Computed values

Formula; Symmetry; System; Functional; Remark; Result
cobalt metal; #194; stretched along [0001] with all other stress components relaxed to a constant 2 GPa hydrostatic tension, stress and strain in excess of their hydrostatic values; GGA-PBEsol; past the first instability in PBEsol; "transverse strain ε_[2-1-10] under an applied tensile strain of 12.5% -1.9 %; transverse strain ε_[2-1-10] under an applied tensile strain of 15% -2.1 %; transverse strain ε_[2-1-10] under an applied tensile strain of 17.5% -2.4 %; transverse strain ε_[2-1-10] under an applied tensile strain of 20% -2.6 %; transverse strain ε_[2-1-10] under an applied tensile strain of 22.5% -2.8 %; transverse strain ε_[2-1-10] under an applied tensile strain of 25% -3.0 %"
CuPd; #221; [100] tensile deformation with full transverse and shear relaxation; r²SCAN; past the first instability in r2SCAN; "ε_trans (⊥ load, ⊥ [010]) at ε_axial = +7.5% -3.3 %; ε_trans (⊥ load, ⊥ [010]) at ε_axial = +8.8% -3.9 %; ε_trans (⊥ load, ⊥ [010]) at ε_axial = +10% -4.4 %"
zirconium boride; #191; AlB2 prototype, [10-10] tensile loading, all other stresses zero; r²SCAN; -; "transverse strain ε_[-12-10] under an applied tensile strain of 1% 0.0 %; transverse strain ε_[-12-10] under an applied tensile strain of 2.5% -0.1 %; transverse strain ε_[-12-10] under an applied tensile strain of 5% -0.2 %; transverse strain ε_[-12-10] under an applied tensile strain of 7.5% -0.5 %; transverse strain ε_[-12-10] under an applied tensile strain of 8.8% -0.6 %; transverse strain ε_[-12-10] under an applied tensile strain of 10% -0.8 %"
W; Im-3m; ordered alloy with Cd on 1 of 16 W sites, neutral W15Cd cell of symmetry Pm-3m, in tension along [100], other stresses relaxed; r²SCAN; -; "ε_trans (⊥ load, ⊥ [010]) at ε_axial = +1% -0.3 %; ε_trans (⊥ load, ⊥ [010]) at ε_axial = +2.5% -0.7 %; ε_trans (⊥ load, ⊥ [010]) at ε_axial = +5% -1.4 %; ε_trans (⊥ load, ⊥ [010]) at ε_axial = +7.5% -2.2 %; ε_trans (⊥ load, ⊥ [010]) at ε_axial = +10% -3.1 %; ε_trans (⊥ load, ⊥ [010]) at ε_axial = +12.5% -4.0 %"
CdSe; F-43m; in tension along [110], other stresses relaxed; r²SCAN; -; "transverse strain ε_[001] under an applied tensile strain of 15% -14.2 %; transverse strain ε_[001] under an applied tensile strain of 17.5% -17.1 %; transverse strain ε_[001] under an applied tensile strain of 20% -20.3 %; transverse strain ε_[001] under an applied tensile strain of 22.5% -23.5 %"
molybdenum; #229; ordered substitutional alloy with V occupying 1/16 of the Mo sites, Mo15V (Pm-3m), neutral cell, [100] uniaxial tension with lateral and shear stresses relaxed; r²SCAN; -; "transverse strain ε_[010] under an applied tensile strain of 1% -0.2 %; transverse strain ε_[010] under an applied tensile strain of 2.5% -0.6 %; transverse strain ε_[010] under an applied tensile strain of 5% -1.2 %; transverse strain ε_[010] under an applied tensile strain of 7.5% -1.8 %; transverse strain ε_[010] under an applied tensile strain of 10% -2.4 %; transverse strain ε_[010] under an applied tensile strain of 12.5% -3.2 %"
titanium(III) nitride; #225; ordered substitutional alloy with O occupying 1/8 of the N sites, neutral Ti8N7O cell of symmetry Fm-3m, in tension along [100], other stresses relaxed; r²SCAN; -; "ε_trans (⊥ load, ⊥ [010]) at ε_axial = +12.5% -2.0 %; ε_trans (⊥ load, ⊥ [010]) at ε_axial = +15% -2.4 %; ε_trans (⊥ load, ⊥ [010]) at ε_axial = +17.5% -2.8 %"
Ru; P63/mmc; ordered alloy with S on 1 of 16 Ru sites, neutral Ru15S cell of symmetry Pm, in tension along [0001], other stresses relaxed; r²SCAN; the cell distorts with no load, and only one orientation of that was followed; "ε_trans (⊥ load, ⊥ [2-1-10]) at ε_axial = +10% -2.4 %; ε_trans (⊥ load, ⊥ [2-1-10]) at ε_axial = +12.5% -3.0 %"
niobium(III) nitride; #225; [221] tensile deformation with full transverse and shear relaxation; r²SCAN; in r2SCAN the structure is unstable, or nearly so, even before it's strained; "ε_trans (⊥ load, ⊥ [1-10]) at ε_axial = +8.8% -1.6 %; ε_trans (⊥ load, ⊥ [1-10]) at ε_axial = +10% -1.1 %"
vanadium trialuminide; #139; tI8 D0₂₂, stretched along [100] under uniaxial stress; r²SCAN; run without spin, though a magnetic state lies lower at the highest stress; "transverse strain ε_[010] under an applied tensile strain of 1% -0.4 %; transverse strain ε_[010] under an applied tensile strain of 2.5% -0.9 %; transverse strain ε_[010] under an applied tensile strain of 5% -1.8 %; transverse strain ε_[010] under an applied tensile strain of 7.5% -2.7 %; transverse strain ε_[010] under an applied tensile strain of 10% -3.7 %; transverse strain ε_[010] under an applied tensile strain of 12.5% -5.2 %"
tungsten monocarbide; #187; structure type WC, compressive load ∥ [2-1-10], other σ_ij = 0; r²SCAN; "the structure may change to another form before the highest stress; past the first instability in r2SCAN"; "transverse strain perpendicular to the loading direction and to [0001] at 22% compressive strain 6.9 %; transverse strain perpendicular to the loading direction and to [0001] at 23% compressive strain 7.2 %; transverse strain perpendicular to the loading direction and to [0001] at 24% compressive strain 7.5 %; transverse strain perpendicular to the loading direction and to [0001] at 26% compressive strain 8.1 %; transverse strain perpendicular to the loading direction and to [0001] at 28% compressive strain 9.4 %; transverse strain perpendicular to the loading direction and to [0001] at 30% compressive strain 10.2 %"
trinickel aluminide; #221; L1_2 structure, uniaxial tension along [111], all other stress components relaxed; GGA-PBEsol; -; "ε_trans (⊥ load, ⊥ [1-10]) at ε_axial = +1% -0.2 %; ε_trans (⊥ load, ⊥ [1-10]) at ε_axial = +2.5% -0.5 %; ε_trans (⊥ load, ⊥ [1-10]) at ε_axial = +5% -0.9 %; ε_trans (⊥ load, ⊥ [1-10]) at ε_axial = +7.5% -1.2 %; ε_trans (⊥ load, ⊥ [1-10]) at ε_axial = +10% -1.6 %"